{"compound": "CoMnS3", "space_group": "P21/m", "system": "(100) surface, 17.0 Å film", "method": "PBEsol", "WF [eV]": 5.48}
{"compound": "Ca3 N6 Y1 Zr2(010) surface", "space_group": "No. 12", "system": "10.0 Å film", "method": "HISS", "WF [eV]": 4.18}
{"compound": "dicalcium cuprate (Ca2CuO3)", "space_group": "No. 71", "system": "(100) facet, 6.5 Å film", "method": "HSE06", "WF [eV]": 2.77}
{"compound": "Ge1 Ni3(001) surface", "space_group": "No. 59", "system": "8.6 Å film", "method": "LDA", "WF [eV]": 5.03}
{"compound": "Al3 Rh1 Sn2 Y3(10-10) surface", "space_group": "No. 189", "system": "6.2 Å film", "method": "r2SCAN+SOC", "WF [eV]": 3.64}
{"compound": "Co1 Ir2 Ru3(10-10) surface", "space_group": "No. 164", "system": "4.6 Å film", "method": "LDA", "WF [eV]": 4.81}
{"compound": "Mg1 Ni1 Sc1(101) surface", "space_group": "No. 123", "system": "9.1 Å film", "method": "HSE06", "WF [eV]": 3.56}
{"compound": "In1 Nb1 Zr2(110) surface", "space_group": "No. 123", "system": "5.0 Å film", "method": "r2SCAN+D3(BJ)", "WF [eV]": 4.16}
{"compound": "Sc3GaO", "system": "(110) film, about 13 Å thick (on the ordered crystal's own axes)", "method": "r2SCAN", "WF [eV]": 3.09}
{"compound": "Au5 Cu4 Mg1(101) surface", "space_group": "No. 123", "system": "12.4 Å film", "method": "r2SCAN", "WF [eV]": 4.46}
{"compound": "Ca1 Ge1 Pt1(10-10) surface", "space_group": "No. 189", "system": "6.1 Å film", "method": "r2SCAN", "WF [eV]": 2.49}
{"compound": "CaMg5Cu2", "space_group": "Immm", "system": "(010) surface, 4.1 Å film", "method": "r2SCAN+rVV10", "WF [eV]": 3.23}